First-principles data

[Mn(C6H4O2)2(H2O)]²⁻ anion in water, trigonal bipyramidal, sextet, ligand bound by 4 phenolic O; ligand, in any protonation state: catecholate by B3LYP-D4/C-PCM with 12 explicit outer waters -> mean bond length from Mn to the ligand's phenolic O 2.139 Å, mean bond length from Mn to water 2.206 Å, number of hydrogen bonds donated to the outer waters 2, number of hydrogen bonds accepted from the outer waters 9